ordered FrRbAg<sub>2</sub>Te<sub>1.5</sub>Se<sub>0.5</sub> (#8) by DFT (PBEsol) → volume 34.0 Å^3/atom